[r2SCAN+rVV10] bare GaN(10-10), surface N atom (bonded to 3 Ga, and to Al of the adsorbate; level with the adsorbate-free surface's top heavy atom) beside intact adsorbed AlMe2Cl, coverage 1.01 per nm² (remark: at best metastable, as a reacted form is lower): bond length N-Ga = 1.92 Å, bond length N-Al (to the adsorbate) = 1.91 Å